{"compound": "Ac3RhIr2Sn3", "space_group": "P-62m", "method": "the learned potential PET-MAD, at its own relaxed structure and not DFT's", "volume V after geometry optimisation with a machine-learned force field [Å3/atom]": 24.51, "MLIP formation energy (MLIP-relaxed structures) [eV atom⁻¹]": -0.739, "machine-learned force field energy above the hull of competing phases at MLFF-optimised geometries [meV per atom]": 2}
{"compound": "CaRhBi", "space_group": "F-43m", "method": "the learned potential PET-MAD, at its own relaxed structure and not DFT's", "volume V after geometry optimisation with a machine-learned force field [Å3/atom]": 24.51, "MLIP formation energy (MLIP-relaxed structures) [eV atom⁻¹]": -0.484, "machine-learned force field energy above the hull of competing phases at MLFF-optimised geometries [meV per atom]": 201}
{"compound": "SrPtPb", "space_group": "P213", "method": "the learned potential PET-MAD, at its own relaxed structure and not DFT's", "volume V after geometry optimisation with a machine-learned force field [Å3/atom]": 30.11, "MLIP formation energy (MLIP-relaxed structures) [eV atom⁻¹]": -0.720, "machine-learned force field energy above the hull of competing phases at MLFF-optimised geometries [meV per atom]": 66}
{"compound": "Ca2CuH4", "space_group": "I4/mmm", "method": "the learned potential PET-MAD, at its own relaxed structure and not DFT's", "volume V after geometry optimisation with a machine-learned force field [Å3/atom]": 11.86, "MLIP formation energy (MLIP-relaxed structures) [eV atom⁻¹]": -0.432, "machine-learned force field energy above the hull of competing phases at MLFF-optimised geometries [meV per atom]": 147}
{"compound": "PtBiH", "space_group": "P63/mmc", "method": "the learned potential PET-MAD, at its own relaxed structure and not DFT's", "volume V after geometry optimisation with a machine-learned force field [Å3/atom]": 18.54, "MLIP formation energy (MLIP-relaxed structures) [eV atom⁻¹]": 0.144, "machine-learned force field energy above the hull of competing phases at MLFF-optimised geometries [meV per atom]": 330}
{"compound": "SrPtBi", "space_group": "F-43m", "method": "the learned potential PET-MAD, at its own relaxed structure and not DFT's", "volume V after geometry optimisation with a machine-learned force field [Å3/atom]": 28.95, "MLIP formation energy (MLIP-relaxed structures) [eV atom⁻¹]": -0.739, "machine-learned force field energy above the hull of competing phases at MLFF-optimised geometries [meV per atom]": 118}
{"compound": "InNH2", "space_group": "Pmn21", "method": "the learned potential PET-MAD, at its own relaxed structure and not DFT's", "volume V after geometry optimisation with a machine-learned force field [Å3/atom]": 13.33, "MLIP formation energy (MLIP-relaxed structures) [eV atom⁻¹]": -0.076, "machine-learned force field energy above the hull of competing phases at MLFF-optimised geometries [meV per atom]": 167}
{"compound": "Ce4MgCo6Ge6", "space_group": "Im-3m", "method": "the learned potential PET-OMATPES, at its own relaxed structure and not DFT's", "volume V after geometry optimisation with a machine-learned force field [Å3/atom]": 17.34, "MLIP formation energy (MLIP-relaxed structures) [eV atom⁻¹]": -0.498, "machine-learned force field energy above the hull of competing phases at MLFF-optimised geometries [meV per atom]": 52}
{"compound": "Cs2PtHgCd", "space_group": "Immm", "method": "the learned potential PET-MAD, at its own relaxed structure and not DFT's", "volume V after geometry optimisation with a machine-learned force field [Å3/atom]": 34.37, "MLIP formation energy (MLIP-relaxed structures) [eV atom⁻¹]": -0.306, "machine-learned force field energy above the hull of competing phases at MLFF-optimised geometries [meV per atom]": -13}
{"compound": "Mg2AlNbO6", "space_group": "R3", "method": "the learned potential PET-MAD, at its own relaxed structure and not DFT's", "volume V after geometry optimisation with a machine-learned force field [Å3/atom]": 10.05, "MLIP formation energy (MLIP-relaxed structures) [eV atom⁻¹]": -3.044, "machine-learned force field energy above the hull of competing phases at MLFF-optimised geometries [meV per atom]": 50}
{"compound": "Zn2HfZrN4", "space_group": "P-3m1", "method": "the learned potential PET-MAD, at its own relaxed structure and not DFT's", "volume V after geometry optimisation with a machine-learned force field [Å3/atom]": 12.25, "MLIP formation energy (MLIP-relaxed structures) [eV atom⁻¹]": -1.074, "machine-learned force field energy above the hull of competing phases at MLFF-optimised geometries [meV per atom]": 92}
{"compound": "Ra2Pb3", "space_group": "Immm", "method": "the learned potential PET-MAD, at its own relaxed structure and not DFT's", "volume V after geometry optimisation with a machine-learned force field [Å3/atom]": 41.77, "MLIP formation energy (MLIP-relaxed structures) [eV atom⁻¹]": -0.529}